Within a dielectric-dependent hybrid + SOC, the interface of β-(AlxGa1−x)2O3 (x = 0.375) with β-AlxIn1−xGaO3 (x = 0.75) on β-Al0.75Ga1.25O3(−201) is found to have a barrier height for electrons going from β-Al0.75Ga1.25O3 to β-Al0.75In0.25GaO3 of -0.101 eV, a calculated Eg(β-Al0.75Ga1.25O3) of 5.95 eV and a calculated Eg(β-Al0.75In0.25GaO3) of 5.62 eV.
the interface of InxGa1−xAs (x = 0.375) with InxGa1−xP (x = 0.625) on GaAs(001) was studied in HSE06 + SOC, where its barrier height for electrons going from In0.375Ga0.625As to In0.625Ga0.375P equals 0.364 eV, its barrier height for holes going from In0.375Ga0.625As to In0.625Ga0.375P equals 0.558 eV, its calculated Eg(In0.375Ga0.625As) equals 0.823 eV and its calculated Eg(In0.625Ga0.375P) equals 1.75 eV.
Within HSE06 + SOC, In0.4375Al0.4375Ga0.125As/Al0.1875Ga0.8125As on GaAs(001) is found to have a barrier height for electrons going from In0.4375Al0.4375Ga0.125As to Al0.1875Ga0.8125As of 0.0733 eV, a barrier height for holes going from In0.4375Al0.4375Ga0.125As to Al0.1875Ga0.8125As of 0.0133 eV, a calculated Eg(In0.4375Al0.4375Ga0.125As) of 1.45 eV and a calculated Eg(Al0.1875Ga0.8125As) of 1.53 eV.
the interface of GaSb with In0.5625Al0.0625Ga0.375As0.5Sb0.5 on GaSb(001) was studied in HSE06 + SOC, where its barrier height for electrons going from GaSb to In0.5625Al0.0625Ga0.375As0.5Sb0.5 equals -0.452 eV, its barrier height for holes going from GaSb to In0.5625Al0.0625Ga0.375As0.5Sb0.5 equals 0.238 eV, its calculated Eg(GaSb) equals 0.589 eV and its calculated Eg(In0.5625Al0.0625Ga0.375As0.5Sb0.5) equals 0.375 eV.
Within HSE06 + SOC, the interface of GaN with AlxGa1−xN (x = 0.5625) on GaN(10−10) is found to have a barrier height for electrons going from GaN to Al0.5625Ga0.4375N of 0.554 eV, a calculated Eg(GaN) of 3.22 eV and a calculated Eg(Al0.5625Ga0.4375N) of 4.12 eV.
the interface of Ge with CdS on Ge0.90625Sn0.09375(110) was studied in HSE06 + SOC (remark: this method failed a lab check: barrier for electrons), where its barrier height for electrons going from Ge to CdS equals -0.251 eV. In the lab, the interface of Ge with CdS shows a conduction band offset of 0 eV (in size, amorphous Ge on cleaved CdS, photoemission).
the interface of AlxGa1−xAs (x = 0.125) with GaAs1−xPx (x = 0.0625) on GaAs(001) was studied in HSE06 + SOC, where its barrier height for electrons going from Al0.125Ga0.875As to GaAs0.9375P0.0625 equals -0.0352 eV, its barrier height for holes going from Al0.125Ga0.875As to GaAs0.9375P0.0625 equals -0.0495 eV, its calculated Eg(Al0.125Ga0.875As) equals 1.44 eV and its calculated Eg(GaAs0.9375P0.0625) equals 1.35 eV.
In0.1875Al0.625Ga0.1875N/Al0.625Ga0.375N on Al0.625Ga0.375N(0001) was studied in HSE06 + SOC, where its barrier height for electrons going from In0.1875Al0.625Ga0.1875N to Al0.625Ga0.375N equals 0.652 eV, its calculated Eg(In0.1875Al0.625Ga0.1875N) equals 3.69 eV and its calculated Eg(Al0.625Ga0.375N) equals 4.61 eV.
In0.3125Al0.4375Ga0.25P/GaAs on GaAs(001) was studied in HSE06 + SOC, where its barrier height for electrons going from In0.3125Al0.4375Ga0.25P to GaAs equals -0.0756 eV, its barrier height for holes going from In0.3125Al0.4375Ga0.25P to GaAs equals -0.678 eV, its calculated Eg(In0.3125Al0.4375Ga0.25P) equals 2.06 eV and its calculated Eg(GaAs) equals 1.30 eV.
Al0.25Ga0.75As0.125P0.875/GaAs0.25P0.75 on GaP(001) was studied in HSE06 + SOC, where its barrier height for electrons going from Al0.25Ga0.75As0.125P0.875 to GaAs0.25P0.75 equals 0.135 eV, its barrier height for holes going from Al0.25Ga0.75As0.125P0.875 to GaAs0.25P0.75 equals -0.252 eV, its calculated Eg(Al0.25Ga0.75As0.125P0.875) equals 2.10 eV and its calculated Eg(GaAs0.25P0.75) equals 1.99 eV.
the interface of In0.1875Al0.25Ga0.5625As with GaAs1−xPx (x = 0.1875) on GaAs(001) was studied in HSE06 + SOC, where its barrier height for electrons going from In0.1875Al0.25Ga0.5625As to GaAs0.8125P0.1875 equals 0.0359 eV, its barrier height for holes going from In0.1875Al0.25Ga0.5625As to GaAs0.8125P0.1875 equals -0.00576 eV, its calculated Eg(In0.1875Al0.25Ga0.5625As) equals 1.43 eV and its calculated Eg(GaAs0.8125P0.1875) equals 1.46 eV.
the interface of β-(AlxGa1−x)2O3 (x = 0.25) with β-(AlxGa1−x)2O3 (x = 0.75) on β-Al1.25Ga0.75O3(001) was studied in a dielectric-dependent hybrid + SOC, where its barrier height for electrons going from β-Al0.5Ga1.5O3 to β-Al1.5Ga0.5O3 equals 1.02 eV, its calculated Eg(β-Al0.5Ga1.5O3) equals 5.70 eV and its calculated Eg(β-Al1.5Ga0.5O3) equals 6.97 eV.
the interface of BaZrO3 with LaxBi1−xInO3 (x = 0.5) on BaZrO3(001) was studied in a dielectric-dependent hybrid + SOC (remark: this method failed a lab check: barrier for electrons), where its barrier height for electrons going from BaZrO3 to La0.5Bi0.5InO3 equals -0.373 eV.
Within a dielectric-dependent hybrid + SOC, the interface of KTaO3 with K0.5Na0.5Ta0.25Sb0.75O3 on NdScO3(001) (remark: this method failed a lab check: barrier for electrons) is found to have a barrier height for electrons going from KTaO3 to K0.5Na0.5Ta0.25Sb0.75O3 of -0.819 eV.
Within HSE06 + SOC, the interface of ZnO with CdxZn1−xO (x = 0.125) on GaN(0001) is found to have a barrier height for electrons going from ZnO to Cd0.125Zn0.875O of -0.318 eV, a calculated Eg(ZnO) of 2.46 eV and a calculated Eg(Cd0.125Zn0.875O) of 2.10 eV.
the interface of CdS1−xSex (x = 0.875) with CdS on ZnSe0.25Te0.75(001) was studied in HSE06 + SOC, where its barrier height for electrons going from CdS0.125Se0.875 to CdS equals 0.121 eV, its barrier height for holes going from CdS0.125Se0.875 to CdS equals 0.471 eV, its calculated Eg(CdS0.125Se0.875) equals 1.41 eV and its calculated Eg(CdS) equals 2.01 eV.